We ran RPBE on interstitial F at the coincidence interface of Al-terminated θ-CuAl2(001) with Ti(0001) (one solute atom per 1.08 nm², matched at 3:15 surface cells, rotated by 15°, Ti strained by 0.1% and -3.6%) (remark: not checked against measurements; an idealized interface, with no sites tried inside the Ti; the partner has distorted; may depend strongly on the coverage; the interface was relaxed in a higher electronic state) and found that its E_seg at the most stable site, relative to a bulk CuAl2 interstitial site (negative = bound) is -0.52 eV.